Simulation summary

* H_i in low-density a-InGaZnO₄ (ρ = 4.75 g/cm³), 168-atom cell, configuration 2: HISS + transition-state theory with r2SCAN prefactors (remark: a learned potential made the glass; the activation energy is too high, to judge by measurements) activation energy of the defect's diffusivity (charge +1, 100 to 400 °C) 1.69 eV, log10 of the diffusivity's Arrhenius prefactor in cm²/s (charge +1, 100 to 400 °C) -1.5
* gas-phase reaction TiCpEt3 → TiCpHEt2 + C2H4: PBE0-D3(BJ) magnitude of the transition state's imaginary frequency 84 cm-1, C-H distance in the transition state (breaking bond) 2.490 Å, Ti-C distance in the transition state (breaking bond) 3.280 Å, Ti-H distance in the transition state (forming bond) 1.722 Å